At the harmonic transition-state theory on RPBE//rev-vdW-DF2 level, the reaction Rh(CH2CHCHCH2)(Cp)* → Rh(CH2CHCHCH2)* + (Cp)* on Rh(211) precovered with 1.7 (Cp) per nm² (1.78 nm² cell) (remark: the layer rearranges into a higher form than its reference, and a lower one may exist; the search may have missed a lower arrangement of the layer; may be too fast, as any rise to the separated fragments isn't counted) shows a log10 of the reactive sticking probability at 300 °C, assuming no blocking by the layer of -10.8. At the harmonic transition-state theory on r²SCAN+rVV10//rev-vdW-DF2 level, the elementary step HCOOH* → HCOO* + H* on O-covered Ru(0001) with 9.8 preadsorbed O atoms per nm² (1.02 nm² cell) (remark: the same calculation in rev-vdW-DF2 missed its lab check on clean surfaces' barriers; any barrier to entering the layer is left out) shows a log10 of the reactive sticking probability at 300 °C, assuming no blocking by the layer of -0.4. At the harmonic transition-state theory on RPBE//rev-vdW-DF2 level, the reaction Ir(MeCp)(chd)* → Ir(chd)* + (MeCp)* on Ir(211) precovered with 5.5 H per nm² (1.82 nm² cell, chd: 1,3-cyclohexadiene) (remark: may be too fast, as any rise to the separated fragments isn't counted) shows a log10 of the reactive sticking probability at 300 °C, assuming no blocking by the layer of -4.9. According to harmonic transition-state theory on RPBE//rev-vdW-DF2, MoOCl3* → MoOCl2* + Cl* on Mo(110) with 8.0 × 10¹⁴ Cl atoms/cm² present beforehand (1.12 nm² cell) (remark: the barrier may be too high, as the path starts above the reactants' lowest state; may be too fast, as any rise to the separated fragments isn't counted) has a log10 of the reactive sticking probability at 300 °C, assuming no blocking by the layer of -28.8.